HSE12 gives AlGa₃Cu₄O₈ (P3̄m1) a calculated largest energy gap near the Fermi level of 3.144 eV and a calculated energy of the lowest unoccupied state relative to the highest occupied state of 3.144 eV.

HSE06 gives a Se dopant on a S site (SeS) (site 3 of 4) in HgCd₅S₄Te₂ (P1) (1 in 16) a calculated largest energy gap near the Fermi level of 0.864 eV and a calculated energy of the lowest unoccupied state relative to the highest occupied state of 0.864 eV.

HISS gives In₅NP₄ (I4̄) a calculated largest energy gap near the Fermi level of 1.340 eV and a calculated energy of the lowest unoccupied state relative to the highest occupied state of 1.340 eV.

LDA gives a two-dimensional crystal of TiZr₃S₈ a calculated largest energy gap near the Fermi level of 0.657 eV and a calculated energy of the lowest unoccupied state relative to the highest occupied state of 0.657 eV.